Simulation summary

Formula & Theory & Result \\
\hline
tetragonal TiAl(110) on rhombohedral Ba$_2$NF(0001), lattice match 2 & r2SCAN+rVV10 & shortest interfacial contact distance 1.95 Å; interface dipole potential 1.52 eV \\
fcc Pd(110) on orthorhombic Ag$_3$AsS$_4$(010) & r2SCAN+rVV10 & shortest interfacial contact distance 2.28 Å; interface dipole potential -0.446 eV \\
monoclinic NbSe$_3$(001) on hexagonal WN(10$\bar{1}$0) & r2SCAN+rVV10 & shortest interfacial contact distance 2.96 Å \\
hexagonal Co(0001) on rhombohedral GeTe(11$\bar{2}$0) & r2SCAN+rVV10 & shortest interfacial contact distance 2.27 Å; interface dipole potential 0.614 eV \\
P63/mmc Zr(10-10) on R-3c AlF3(01-12) & r2SCAN+rVV10 & shortest interfacial contact distance 2.12 Å; interface dipole potential -0.982 eV \\
anti-ThCr2Si2-type Gd$_2$BiO$_2$(001) on cubic CdTe(110) & r2SCAN+rVV10 & shortest interfacial contact distance 3.18 Å; interface dipole potential -0.831 eV \\
Pm-3m NbIr3(100) on P63mc MgTe(11-20) & r2SCAN+rVV10 & shortest interfacial contact distance 2.63 Å; interface dipole potential 1.04 eV \\
hexagonal TaB$_2$(0001) on orthorhombic RuGa$_2$(001) & r2SCAN+rVV10 & shortest interfacial contact distance 2.54 Å; interface dipole potential 0.571 eV \\
rock-salt NdS(100) on rhombohedral RbLuSe$_2$(11$\bar{2}$0), lattice match 2 & r2SCAN+rVV10 & shortest interfacial contact distance 2.85 Å; interface dipole potential -0.0549 eV \\
monoclinic YNbO$_4$(22$\bar{1}$) on cubic Si(111) & r2SCAN+rVV10 & shortest interfacial contact distance 1.70 Å \\
tetragonal Zr$_9$S$_2$(001) on chalcopyrite AgInTe$_2$(001) & r2SCAN+rVV10 & shortest interfacial contact distance 2.73 Å; interface dipole potential -1.98 eV \\
hcp Tl(0001) on hexagonal MoTe$_2$(0001) & r2SCAN+rVV10 & shortest interfacial contact distance 3.70 Å; interface dipole potential -0.575 eV \\
C15 YPt$_2$(100) on tetragonal AgIn$_5$Se$_8$(001) & r2SCAN+rVV10 & shortest interfacial contact distance 2.59 Å; interface dipole potential -1.76 eV \\
fcc Cu(110) on tetragonal Bi$_2$O$_2$Se(112) & r2SCAN+rVV10 & shortest interfacial contact distance 2.04 Å; interface dipole potential 0.593 eV \\
P6/mmm MgB2(0001) on Cmm2 V2MoO8(010) & r2SCAN+rVV10 & shortest interfacial contact distance 1.94 Å; interface dipole potential -2.41 eV \\
Fm-3m Pt(100) on Fd-3m MgSc2S4(100), fit 2 & r2SCAN+rVV10 & shortest interfacial contact distance 2.23 Å; interface dipole potential 0.307 eV \\